| Crystal | System | Functional | Remark | Result |
|---|---|---|---|---|
| gaseous Si(CF3)Cl3 | name: trichloro(trifluoromethyl)silane | ωB97M-V without VV10//ωB97X-D3(BJ) | not checked against measurements | mean static electronic polarizability 11.7 Å³ |
| amorphous indium gallium oxide with an atomic In:Ga ratio of 3:1 | O atom (bonded to 4 In; 3.97 Å from the defect) at interstitial H (charge -1; as a hydroxyl; nearest metals Ga at 2.5 Å, In at 2.6 Å, In at 2.9 Å, Ga at 3.0 Å and In at 3.1 Å) | LAK on r2SCAN geometries | such values missed their lab check; a learned potential made the glass; metals trap two of the electrons, and in HSE06 such forms are almost never as stable as charge +1 | quadrupole coupling C_Q of ¹⁷O 1.68 MHz |
| the gas-phase dissociation MoO2(Me-amd)⁺ → MoO2⁺ + Me-amd | Me-amd: N,N'-dimethylacetamidinato | ωB97M-V//ωB97X-D3(BJ) | not checked against measurements | dissociation energy at 0 K 6.33 eV |
| adsorbate-free Mo (110) facet | C atom (in C4H10Al; bonded to 3 H and C; 3.3 Å above the adsorbate-free surface's top heavy atom) of reacted AlEt3 (split into C4H10Al (on Mo) and C2H5 (on Mo)), coverage 0.89 per nm² | PBEsol ΔSCF on r2SCAN+rVV10 geometries | not checked against measurements; other products may be lower | core-level C 1s binding-energy shift (relative to C bonded to 3 H and C in gaseous AlEt3, after adding the adsorbate-free surface's work function) -1.08 eV |
| reaction RuO(tmm)* → Ru(tmm)* + O* on Ru(10-11) | tmm: trimethylenemethane | optB88-vdW//rev-vdW-DF2 | this method puts whole depositions too far uphill | reaction energy (each species adsorbed separately) -0.12 eV |
| gallium nitride (GaN) | interstitial tungsten (W_{i}), charge +3, spin 1/2, about Cs symmetry, nucleus: Ga with 4 N at 1.88 to 2.10 Å and 1 Ga at 2.49 Å, 3.75 Å from the atom with the most spin, mean of 2 alike | PBEsol on HSE06 geometries | the isotropic part lacks core polarization | isotropic ⁶⁹Ga hyperfine coupling a 37.2 MHz; axial ⁶⁹Ga hyperfine coupling b (A∥ = a + 2b) 1.55 MHz |
| unsupported 6-cation-layer Hf0.5Zr0.5O2 (100) slab cleaved from the monoclinic P21/c phase | Hf and Zr in alternate planes, with 1 H2O taken up on each face per 27 Å² cell | r2SCAN+rVV10 | not checked against measurements | change from the bulk in the spacing between cation layers 1 and 2 (counted from the surface, mean of both faces) 0.2 %; change from the bulk in the spacing between cation layers 2 and 3 (counted from the surface, mean of both faces) 0.1 %; change from the bulk in the spacing between cation layers 3 and 4 (counted from the surface, mean of both faces) -0.2 % |
| gaseous N,N'-di-tert-butylacetamidine (HtBu-amd) | C atom (bonded to 3 H and C; C-C 1.52 Å), isolated molecule | PBEsol ΔSCF on r2SCAN+rVV10 geometries | - | core-level C 1s binding energy (from the vacuum level, calibrated to one measured line) 290.60 eV; core-level C 1s binding-energy shift (relative to C bonded to 4 H in gaseous CH4) -0.24 eV |
| Co(CO)3(NO) on a distorted clean cubic TaN(100) surface | coverage 0.65 per nm², intact | r2SCAN+rVV10 | this method missed its lab check; a lower magnetic state wasn't used; distant slab atoms move, so it may depend on the cell's size; the thin slab distorts; the surface is metastable, as it has a lower form | adsorption energy (negative if bound) -4.35 eV |
| gaseous SnCl2Br2 | name: dibromodichlorotin | ωB97X-D3(BJ) | - | Sn-Cl distance (center to ligand) 2.281 Å; Sn-Br distance (center to ligand) 2.416 Å; Br-Sn-Br angle 111 degrees; smallest Br-Sn-Cl angle 109 degrees; largest Br-Sn-Cl angle 110 degrees; Cl-Sn-Cl angle 108 degrees |
| bare Co(0001) versus methylated amorphous SiO2 (a model of SiOCH), with 2.8 Si-CH3 and 1.4 OH per nm² | initial uptake of bis(ethylcyclopentadienyl)ruthenium after the inhibitor butanal (100 Pa; a full layer wherever it stays), precursor at 10 Pa | transition-state theory on r2SCAN+rVV10 (no better than guessing on published processes) | this method missed its lab check on sticking probabilities; first steps on ideal surfaces, not a film's selectivity; one patch of a glass that a learned potential made; the slab may have a lower form; this approach missed its lab check on selectivity; uptake on Co(0001) is rough; uptake on SiOCH may be too high | log10 of the uptake rate on Co(0001) over that on SiOCH (250 °C) -23.3; log10 of the uptake rate on Co(0001) over that on SiOCH (350 °C) -20.4 |
| a-HfO2 (6.7 OH/nm²) | H2O adsorbed on a full inhibitor layer of benzenethiol (bound by PhSH + OH* → C6H5S* + H2O; 4.2 per nm²), 1.19 nm² cell | optB88-vdW//r2SCAN+rVV10 | r2SCAN+rVV10 missed its lab check on layers' densities and losses; one patch of a glass that a learned potential made | molecular adsorption energy (negative if bound) -1.05 eV |
| a-Al2O3 (7.2 OH/nm²) | MoCl5 adsorbed on a full inhibitor layer of methanethiol (bound by MeSH + OH* → CH3S* + H2O; 4.5 per nm²), 1.11 nm² cell, gas at 10 Pa | transition-state theory on HSE06-D3(BJ)//r2SCAN+rVV10 | not checked against measurements; one patch of a glass that a learned potential made; the slab has a lower form; with estimated vibrations | log10 of the equilibrium fractional coverage by the intact molecule, ignoring reactions (400 °C) -3.6 |
| aqueous cleavage of the Si-O bond of Si(CH2Cl)(OH)2-OSiH3 (a cluster model of a low-k film or a silane's monolayer) by water | 3 further explicit waters, in pure water, associative path | ωB97M-V/SMD//B3LYP-D4 | this method missed its lab check | Gibbs energy barrier at 25 °C (largest rise from the reactants or any minimum reached first) 92.2 kJ/mol; log10 of the Eyring rate per bond in s⁻¹ (25 °C, in pure water) -3.4 |
| adsorbed-state conversion of Ti(NH3)Br into Ti(HBr)(NH2) on (100)-oriented TiN with nitrogen/titanium surface termination | - | optB88-vdW//rev-vdW-DF2 | this method puts whole depositions too far uphill | reaction energy (each species adsorbed separately) 1.46 eV |
| amorphous 1:2:1 indium-gallium-zinc oxide | Zn atom (neighbours O at 1.92, 1.94, 2.05 and 2.23 Å; nearest metal Zn at 2.90 Å; 2.14 Å from the defect) at an O vacancy (charge +1; the missing O was bonded to 1 In, 1 Ga and 1 Zn; nearest metals Ga at 1.9 Å, In at 2.1 Å, Zn at 2.1 Å, Zn at 3.4 Å and Ga at 3.5 Å) | HSE06 on r2SCAN geometries | a learned potential made the glass; this form is never the stable one in HSE06 | net s spin on the atom (in its PAW sphere) 0.006 electrons; net p spin on the atom (in its PAW sphere) 0.007 electrons; net d spin on the atom (in its PAW sphere) 0.004 electrons |
| Mn-doped Σ13 (431)[-111] symmetric tilt GB in fcc Cu | substituting for Cu, 3.07 solute atoms per nm² | PBEsol + Landauer transport | the same calculation in r2SCAN missed its lab check on pure metals' clean boundaries; the functionals differ widely on the added resistance; what a magnetic solute adds depends strongly on the functional; may not be converged | specific resistance added to the clean boundary's 0.083 fΩ m²; specific resistance 0.224 fΩ m²; mean electron reflection probability 20.6 %; Landauer conductance per area 0.9196 ×10¹⁵ S/m² |
| Si dangling bond backed by two O and one Si near the SiO2/Si(001) interface (model 2) | 0.9 Å into the amorphous SiO2 from interface 1, total charge 0, reaction: Si• + HCl → Si-Cl + H | HSE06 | one path at one site in one model; a route with other bond changes is lower; not checked against measurements | forward barrier 0.72 eV; reverse barrier 0.49 eV |
| a-InGaZnO4 (6.9 OH/nm²) | surface O atom (bonded to H and Ga, and to Mo of the adsorbate; 0.4 Å below the adsorbate-free surface's top heavy atom) beside the adsorbed product of the step O-H* + MoO2Cl2 → O-MoO2Cl* + HCl, coverage 0.86 per nm² | r2SCAN on r2SCAN+rVV10 geometries | one small patch, and a learned potential made the glass; the surface is metastable, as it has a lower form; the product may have lower forms | Bader charge of O (ground state) -1.29 e; Bader charge of O (with the core hole, counting its charge) -0.98 e |
| rutile TiO2 with 1 S for O in 8 formula units | stress-free, space group Cm, the ideal rutile cell's axes a ≤ b | PBEsol | not checked against measurements; the cell is polar, so this may be a frozen ferroelectric's response; undoped rutile TiO2 comes out much too soft; includes local shifts around the defects | ionic polarization from formal charges 31.7 μC/cm² |
| amorphous SiO2 with a surface OH density of 4.1 nm⁻² | band of the rock of CH3 bonded to C (mixed with the N-C stretch of CH2 bonded to C and N; the 3rd highest in wavenumber of 4 such; 2 modes per cell) at the reacting site after the step O-H* + Hf(NEtMe)4 → O-Hf(NEtMe)3* + HNEtMe, 1.5 nm² cell | rev-vdW-DF2 | not checked against measurements; one small patch, and a learned potential made the glass; the product may have lower forms | infrared intensity (per cell, field normal to the surface) 4.5 km/mol |
| amorphous Ga2O3 | O atom (bonded to 3 Ga; 1.80 Å from the defect) at an O vacancy holding two H (charge +2; as one H on metal and a hydroxyl; the missing O was bonded to 3 Ga; nearest metals Ga at 1.8 Å, Ga at 1.8 Å, Ga at 2.6 Å, Ga at 3.1 Å and Ga at 3.5 Å) | LAK on r2SCAN geometries | such values missed their lab check; a learned potential made the glass; the sign means little, as η is near 1 | quadrupole coupling C_Q of ¹⁷O 3.73 MHz |
| the reaction Mo(N(CH3)2)4* → Mo(CH3NCH2)(N(CH3)2)3* + H* on Si-terminated tetragonal MoSi2(112) precovered with 15.7 Si per nm² | 1.65 nm² cell | rev-vdW-DF2 | this method missed its lab check on clean surfaces' barriers; the surface itself rearranges; the layer rearranges into a lower form than its reference; an adsorbed state may be short-lived; the barrier may be too high, as the path starts above the reactants' lowest state; the search may have missed a lower arrangement of the layer; the layer is metastable | activation barrier from the adsorbed reactant 1.30 eV |
| bare (110) face of tungsten | reaction HfCp(NMe2)3 → C11H22HfN3* + H* (by C-H scission; HfCp(NMe2)3 = (cyclopentadienyl)tris(dimethylamido)hafnium) at a full inhibitor layer of 2,2,6,6-tetramethyl-3,5-heptanedione (enol) (bound by Hthd → C11H19O2* + ½ H2; 1.3 per nm²), 1.48 nm² cell | rev-vdW-DF2//r2SCAN+rVV10 | not checked against measurements | transition-state energy (relative to the separated reactants) 0.48 eV; activation barrier (from the adsorbed state) 1.08 eV; shift of the transition-state energy by the inhibitor (inhibited less uninhibited surface, each at its best site) 3.15 eV |
| Be–Sr pair (neutral atoms, isolated) | lowest electronic state found, relative to the separate atoms | scalar-relativistic r2SCAN | not checked against measurements | interaction energy (2.4 Å apart) 0.509 eV; interaction energy (2.6 Å apart) 0.134 eV; interaction energy (2.8 Å apart) 0.004 eV; interaction energy (3 Å apart) -0.205 eV |
| vacant O site near the boundary between non-crystalline HfO2 and non-crystalline In3GaZn2O8 | 2.8 Å into the amorphous In3GaZn2O8 from interface 2, total charge 0, reaction: the O vacancy + H2 → 2 H on its cations | HISS + transition-state theory with a kT/h prefactor | one path at one site in one model; not checked against measurements | log10 of the zero-point-corrected forward rate per second (at 125 °C) 5.7; log10 of the zero-point-corrected forward rate per second (at 400 °C) 8.8; log10 of the zero-point-corrected reverse rate per second (at 125 °C) -1.6; log10 of the zero-point-corrected reverse rate per second (at 400 °C) 4.6 |
| Ta adatom on a free-standing 1H-MoS2 monolayer with two neighbouring V_S2 column vacancies, top and bottom S missing in each | - | HSE06+rVV10 on r2SCAN+rVV10 geometries | not checked against measurements; leaving the opening costs more | barrier to pass through the sheet from where it lands 1.56 eV |
| SiO2 glass with six Si atoms per OH group (represented by Si36O75H6) | reaction Si-O + HF → Si-F + H-O of one molecule with one Si-O bond, at one 1.62 Å bond picked as typical, with the attacked Si bonded to 4 O, and the leaving O to 2 Si at an angle of 131° to the bond, with the molecule beside it, before it reacts | r2SCAN+rVV10 | the glass is a bond-switching model | Bader charge of the attacked Si 3.27 e; Bader charge of the leaving O -1.62 e; Bader charge of the molecule's F -0.81 e; Bader charge of the transferred H 0.75 e |
| aqueous [Ga(H2O)6]³⁺ | octahedral, singlet | ωB97M-V/SMD//B3LYP-D4 with no outer waters | - | HOMO energy -13.334 eV; LUMO energy (may be a diffuse state) 0.024 eV; continuum solvation energy -2002.0 kJ/mol; dipole moment (about the center of mass) 5.44 D |
| removal of a neutral H2O fragment from Fe(CO)4(OH2)⁺ in vacuum to leave Fe(CO)4⁺ | - | ωB97M-V//ωB97X-D3(BJ) | not checked against measurements; the double hybrid and the other functionals disagree; a ground state's spin is unsure | dissociation energy at 0 K 0.86 eV |
| CH3CH(CH3)NCCH3* → CH3C(CH3)NCCH3* + H* on the Al-terminated θ-CuAl2(001) surface | - | r2SCAN+rVV10//rev-vdW-DF2 | not checked against measurements | reaction energy (each species adsorbed separately) 0.40 eV |
| Si(111), with one H on each top Si atom | etch step I(g) → I (on the site's own Ge), with the surface's Ge-I parted (the first reaction of I• near the Ge-Si back bond of (*Si)GeI3), 1.15 nm² cell | HSE06-D3(BJ)//r2SCAN+rVV10 with a CCSD(T) cluster correction | not checked against measurements; without the halogen atom's spin-orbit coupling | adsorption energy before reaction (negative if bound) -0.37 eV; reaction energy (from the separated reactants to the product) -0.41 eV |